GW (G0W0 from HSE06) run on TiSn3S7Se (space group R3m), +2% uniaxial strain along [0001], other dimensions held finished: calculated minimum direct band gap = 1.718 eV
DFT-LDA run on Bi4SSeTe4 (space group R3m), -1% uniaxial strain along [11-20] finished: calculated minimum direct band gap = 0.196 eV
HSE06 hybrid DFT run on Na4ZnMgSi2Se8 (space group Amm2) finished: calculated minimum direct band gap = 2.178 eV
HSE06 hybrid DFT run on AlGa4As2Sb3 (space group Imm2) finished: calculated minimum direct band gap = 0.840 eV